First-principles data

* orthorhombic Si2CN4 (space group Aea2, no. 41), S substituting for N, on the 8b site with 1 C neighbours at a mean 1.21 Å: DD-RSH-CAM nearest-neighbor S-C distance (charge state +1) 1.63 Å, displacement of S from the lattice site in charge state +1 0.87 Å, nearest-neighbor S-C distance (charge state 0) 1.73 Å, displacement of S from the lattice site in charge state 0 0.74 Å, nearest-neighbor S-Si distance (charge state -1) 1.99 Å, displacement of S from the lattice site in charge state -1 0.80 Å